DFT results

At the DFT (r2SCAN) level, a pair made of a magnesium substitutional on silicon and a vanadium substitutional on silicon in 4H-carborundum (4H, -1 charge state, two Si sites coordinated by 4 C (1.88–1.89 Å) and by 4 C (1.89–1.90 Å) respectively) (remark: such values missed their lab check) shows an initial-state C 1s core-level shift ΔEB with respect to the perfect crystal for the atom at 1.2 Å from the defect centre of -0.56 eV, an initial-state C 1s core-level shift ΔEB with respect to the perfect crystal for the atom at 2.1 Å from the defect centre of -0.28 eV, an initial-state contribution to the C 1s XPS binding-energy shift from the pristine crystal, averaged over 2 atoms 2.6 Å from the defect centre of -1.63 eV, an initial-state contribution to the Si 2p XPS binding-energy shift from the pristine crystal, averaged over 2 atoms 2.7 Å from the defect centre of -0.59 eV, an initial-state contribution to the C 1s XPS binding-energy shift from the pristine crystal, averaged over 2 atoms 3.1 Å from the defect centre of -0.10 eV and an initial-state C 1s core-level shift ΔEB with respect to the perfect crystal for the atom at 3.5 Å from the defect centre of -1.50 eV.